Formula & Case & Functional & Electron affinity by G0W0 at the most stable face [eV] \\
\hline
hexagonal ZnTiO3 & (0001) surface & band alignment in G0W0 (on r²SCAN's bands) & 2.51 \\